Calculated properties

Within PBEsol+D3(BJ), monoclinic Ga₆PAs₅(100) [C2] (17.9 Å thick) (remark: doubtful: it includes the strain energy of another functional's geometry) is found to have a surface energy of 1.0 J/m2.